At the RPBE//rev-vdW-DF2 level, SiHCl2_ads → SiHCl_ads + Cl_ads on silicon-terminated CoSi2(111) (remark: not checked against measurements) shows a surface reaction energy ΔE, each adsorbate in its own cell of 0.02 eV.

At the optB88-vdW//rev-vdW-DF2 level, AlBr3_ads → AlBr2_ads + Br_ads on aluminum-terminated Al3Ti(110) (remark: the same calculation in rev-vdW-DF2 missed its lab check) shows a barrier height from the adsorbed reactant to the transition state of 0.11 eV and an energy of the activated complex relative to the reactant in the gas phase of -2.07 eV.

According to HSE06 on r2SCAN geometries, an O atom (bonded to 4 In; 3.22 Å from the defect) at an O vacancy (charge +2; the missing O was bonded to 3 In; nearest metals In at 2.0 Å, In at 2.3 Å, In at 2.7 Å, In at 3.2 Å and In at 3.3 Å) in a-In-Zn-O (cation ratio In:Zn = 5:1) (remark: such values missed their lab check; a learned potential made the glass) has an oxygen-17 quadrupolar coupling C_Q of -3.12 MHz.

At the scalar-relativistic r2SCAN level, the Al–Mn pair (neutral atoms, isolated) (lowest-lying state found, unrestricted orbitals) shows a ⟨S²⟩ at 0.15 Å of 0.00, a ⟨S²⟩ at 0.2 Å of 0.00, a ⟨S²⟩ at 0.25 Å of 0.00, a ⟨S²⟩ at 0.3 Å of 0.00, a ⟨S²⟩ at 0.35 Å of 0.00 and a ⟨S²⟩ at 0.4 Å of 0.00.

According to rev-vdW-DF2, CHNH2 on tetragonal MoSi2(112) with Si termination (remark: the surface itself rearranges) has a net Bader charge of the adsorbate of -1.01 e, an adsorbate-induced work function change, one adsorbate per 1.24 nm² of -0.47 eV and a highest harmonic vibrational frequency of the adsorbate of 3458 cm⁻¹.

According to DFT-r2SCAN, an O atom (bonded to 2 Ga and 1 Zn at 1.84 to 2.01 Å) in a-InGaZnO (In:Ga:Zn = 1:1:2) (pristine, quenched model 4) (remark: such values missed their lab check; a learned potential made the glass) has an oxygen-17 quadrupolar coupling C_Q of 3.84 MHz and an EFG asymmetry parameter η of 0.28.

According to optB88-vdW//rev-vdW-DF2, Cl/Ti5Si3(0001) adlayer system with atomic Cl on the mixed Si/Ti termination (supercell area of 1.44 nm²) (remark: not checked against measurements; the surface itself rearranges; at best metastable in rev-vdW-DF2; its magnetic state may differ from rev-vdW-DF2's; the program warned about an electronic state; may be far too high, as forms that rebuild the surface were set aside) has an adsorbate formation energy averaged over the layer, 12.5 nm⁻², with the chemical potential set by Cl2(g) of -1.83 eV.

According to r2SCAN+rVV10, the band of the antisymmetric C-H stretch of CH3 bonded to N (the lower in wavenumber of 2 such; 5 modes per cell) at the reacting site before the step O-Hf(C5H5)(NMe2)2* → O-HfH(C5H5)(NMe2)* + MeN=CH2 (earlier: HfCp(NMe2)3 binds at O-H and loses NMe2 as HNMe2) on α-cristobalite SiO2(101) with 4.9 single silanols per nm² (1.6 nm² cell) (remark: not checked against measurements) has an absolute IR intensity A per cell (E-field perpendicular to the surface) of 48 km/mol.

At the PBEsol on HSE06 geometries level, Zn on Si's site next to interstitial C in diamond cubic Si (Fd-3m) (charge -1, spin 1/2, about C2v symmetry, nucleus: Si with 4 Si at 2.34 to 2.36 Å, 5.2 Å from the atom with the most spin, mean of 4 alike) (remark: a lower, rearranged state exists; the isotropic part lacks core polarization) shows a Fermi-contact hyperfine coupling a for silicon-29 of -19.2 MHz and a ²⁹Si dipolar hyperfine coupling T (A∥ = a_iso + 2T) of -1.16 MHz.

At the HSE06 on r2SCAN geometries level, a Zn atom (bonded to 4 O; 2.04 Å from the defect) at an O vacancy holding one H (charge +1; as H on metal; the missing O was bonded to 2 Ga and 1 Zn; nearest metals Zn at 2.0 Å, Ga at 2.5 Å, Ga at 3.3 Å, In at 3.6 Å and In at 3.7 Å) in amorphous InGaZnO4 of low density (4.75 g/cm³) (remark: such values missed their lab check; a learned potential made the glass; includes a lasting rearrangement of the glass) shows a nuclear quadrupole coupling constant C_Q of ⁶⁷Zn of -33.4 MHz.

According to DFT-r2SCAN, Mg at the Rh(111)/α-quartz SiO2(0001) coincidence interface with O-terminated SiO2 (solute on the most open Rh site, one per 0.81 nm², 13:4 cell match, 13.9° rotation, SiO2 strain -1.5% and -1.5%) (remark: not checked against measurements; an idealized interface, with no sites tried inside the SiO2; a lower, rearranged form isn't counted; the solute relaxes over 1 Å off that site) has a ΔE_seg (bulk Rh substitutional reference, negative = exothermic segregation) of -1.70 eV.

At the LAK on r2SCAN geometries level, an O atom (bonded to 2 In, 1 Ga and 1 Zn; 3.48 Å from the defect) at an O vacancy (charge 0; the missing O was bonded to 2 In, 1 Ga and 1 Zn; nearest metals Ga at 1.6 Å, In at 1.8 Å, Zn at 2.3 Å, In at 2.7 Å and In at 3.5 Å) in a-InGaZnO (In:Ga:Zn = 5:1:6) (remark: such values missed their lab check; a learned potential made the glass) shows an oxygen-17 quadrupolar coupling C_Q of 2.41 MHz.

According to transition-state theory with Eckart tunneling on CCSD(T)//ωB97X-D3(BJ), the reaction of CuI with SiH4 to form Cu(SiH3) and HI in the gas phase (remark: not checked against measurements; its basis overbinds saddles with such heavy atoms, so the barrier is probably too low) has a log10 k at 100 °C (high-pressure limit, k in cm³ molecule⁻¹ s⁻¹) of -24.0, a log10 k at 200 °C (high-pressure limit, k in cm³ molecule⁻¹ s⁻¹) of -20.7, a log10 k at 300 °C (high-pressure limit, k in cm³ molecule⁻¹ s⁻¹) of -18.7 and a log10 k at 400 °C (high-pressure limit, k in cm³ molecule⁻¹ s⁻¹) of -17.3.

According to LAK on r2SCAN geometries, an O atom (bonded to 3 In; 3.87 Å from the defect) at interstitial H (charge -1; as H on metal; nearest metals Ga at 1.6 Å, Zn at 2.4 Å, In at 2.7 Å, In at 3.3 Å and In at 3.3 Å) in amorphous In-Ga-Zn oxide (In:Ga:Zn = 2:1:1) (remark: such values missed their lab check; a learned potential made the glass; usually not the lowest form at this charge) has an oxygen-17 quadrupolar coupling C_Q of 5.19 MHz.

According to ωB97M-V//ωB97X-D3(BJ), the gas-phase dissociation Pd(PF3)2 → Pd(PF3) + PF3 (remark: not checked against measurements) has a ΔE_diss(0 K) of 1.17 eV.

At the r2SCAN+rVV10 level, the reaction H(g) → H(surface) on initially bare Mo(110), after adsorbing 14.3 H per nm² (0.84 nm² cell) (remark: this method missed its lab check) shows an average reaction energy from zero to this coverage of -3.15 eV.